Computed values

According to DFT (r2SCAN), tetragonal Ho₂HfPt₉ (P4/mmm) has an E_f of -1.15 eV atom⁻¹.

At the DFT (r2SCAN) level, La27CrIr17 (P1) shows an E_f of -0.68 eV atom⁻¹.

At the HSEsol level, cubic Bi₂₄HfGeO₄₀ (P23) shows an E_f of -1.31 eV atom⁻¹.

At the DFT (r2SCAN) level, tetragonal Y₁₀C₃Bi₄ (I4/mmm) shows an E_f of -0.74 eV atom⁻¹.

According to DFT (r2SCAN), trigonal TbFe₂Al (P3̄m1) has an E_f of -0.18 eV atom⁻¹.

According to HSE06+D3, monoclinic MgSnF₄ (C2) has an E_f of -2.96 eV atom⁻¹.

At the hybrid DFT (HSE06) level, cubic Mg₃NF₃ (Pm3̄m) shows an E_f of -2.66 eV atom⁻¹.

According to DFT (r2SCAN), trigonal Sr₂In₃Al (P3m1) has an E_f of -0.53 eV atom⁻¹.

At the DFT (r2SCAN) level, tetragonal ZrTi₂O₆ (P4₂/mnm) shows an E_f of -3.41 eV atom⁻¹.

According to DFT (r2SCAN), orthorhombic ScGa₂ (Cmmm) has an E_f of -0.57 eV atom⁻¹.

At the DFT (PBEsol) level, B2 NiAl (Pm3̄m) shows an E_f of -0.67 eV atom⁻¹. Measurements on it find a formation enthalpy of -118.4 kJ/mol.

At the DFT (r2SCAN) level, tetragonal Y₅Sb₄S (I4/m) shows an E_f of -1.55 eV atom⁻¹.

According to r2SCANh, monoclinic Y₃Ag₄Sb(SO₄)₈ (Cm) (nonmagnetic calculation) has an E_f of -1.77 eV atom⁻¹.

According to DFT (r2SCAN), orthorhombic Ta₄NbOs₃ (Pmmm) has an E_f of -0.36 eV atom⁻¹.

According to hybrid DFT (HSE06), Ga3AlN4 (Pm) has an E_f of -0.79 eV atom⁻¹.

At the DFT (r2SCAN) level, tetragonal FeNi₄Zn₃ (P4/mmm) shows an E_f of -0.20 eV atom⁻¹.

At the DFT (r2SCAN) level, monoclinic Y₂Zr₂N₃ (C2/m) shows an E_f of -1.68 eV atom⁻¹.

At the DFT (r2SCAN) level, rhombohedral Zn₃InAlO₆ (R3m) shows an E_f of -2.06 eV atom⁻¹.

At the DFT (r2SCAN) level, cubic Pd₃₂C (Pm3̄m) (nonmagnetic calculation) shows an E_f of 0.03 eV atom⁻¹.

At the r2SCAN+rVV10 level, trigonal InAsTe₃ (P3m1) shows an E_f of -0.17 eV atom⁻¹.

At the DFT (PBEsol) level, orthorhombic Sc₅Te₂ (Cmcm) shows an E_f of -0.73 eV atom⁻¹.

At the r2SCANh level, triclinic Zn₁₆TiGe₈Si₇N₃₂ (P1) shows an E_f of -0.67 eV atom⁻¹.

At the DFT (r2SCAN) level, triclinic YMo₂Fe₅Co₅ (P1̄) shows an E_f of 0.01 eV atom⁻¹.

At the DFT (r2SCAN) level, cubic Hf₇N₈ (Fm3̄m) shows an E_f of -1.89 eV atom⁻¹.

At the DFT (r2SCAN) level, monoclinic Zr₂ZnGa₃ (Cm) shows an E_f of -0.61 eV atom⁻¹.

At the DFT (r2SCAN) level, hexagonal HfPtAl (P6̄2m) shows an E_f of -1.11 eV atom⁻¹.

At the DFT (r2SCAN) level, trigonal NaVTeO₆ (P3̄1c) shows an E_f of -1.77 eV atom⁻¹.

At the DFT (r2SCAN) level, Ba2GdMoO6 (I4/m) shows an E_f of -3.02 eV atom⁻¹.

According to hybrid DFT (HSE06), monoclinic Hg₈Cd₇PdO₁₆ (C2/m) has an E_f of -0.63 eV atom⁻¹.

At the r2SCAN+rVV10 level, orthorhombic Er₂MgSe₄ (Pnma) shows an E_f of -1.95 eV atom⁻¹.

According to r2SCAN+rVV10, orthorhombic HfZr₂N₄ (Pnma) has an E_f of -1.87 eV atom⁻¹.

At the r2SCAN+rVV10 level, trigonal Sn₂Sb₂Se₅ (P3̄m1) shows an E_f of -0.34 eV atom⁻¹. In the lab, Sn2Sb2Se5 (phase not stated) shows a formation enthalpy of -0.3899 eV/atom (298 K, EMF).